Calculated properties

- Au(111) on ZnO(10−10) (wurtzite structure): r²SCAN+rVV10 (remark: this method failed a lab check: a work of adhesion's change between two substrates) work of interfacial separation per unit area 1.24 J/m^2, work of adhesion (capped at twice the metal surface energy) 1.24 J/m^2, angle of contact 89.3 °
- Bi2Te3(0001) [R-3m] grown on ThO2(111) [Fm-3m]: r²SCAN+rVV10 interface separation energy 0.320 J/m^2, shortest interatomic distance across the interface 3.15 Å, interfacial dipole energy 0.112 eV
- two-layer RhTeCl: r²SCAN+rVV10 separation work 0.293 J/m^2, ks 20.6 GPa/nm, interlayer gap between outermost atomic planes 3.06 Å
- Nb2Se3(10-1) [P21/m] grown on CdS(110) [F-43m]: r²SCAN+rVV10 (remark: this method failed a lab check: work of separation) interface separation energy 0.381 J/m^2